Within HISS, the (11-20) surface of Ni2Ag2In5Bi (P3m1) (9.0 Å film) is found to have an electronic density of states near the Fermi level (within about 0.2 eV) of 0.344 states/eV per atom.
Within r2SCAN+SOC, Pt2Cu (Cmcm, orthorhombic) is found to have an electronic density of states near the Fermi level (within about 0.2 eV) of 0.816 states/eV per atom.
Within WC, the (10-10) surface of NiCu (P63/mmc) (8.6 Å film) (remark: doubtful: the smearing may have much effect on the result) is found to have an electronic density of states near the Fermi level (within about 0.2 eV) of 1.248 states/eV per atom and a maximum local spin moment of 0.000 μB.
Within DFT-LDA, Hf2C (R-3m, rhombohedral) is found to have an electronic density of states near the Fermi level (within about 0.2 eV) of 0.569 states/eV per atom and a ⟨vF⟩ of 3.853 10⁵ m/s.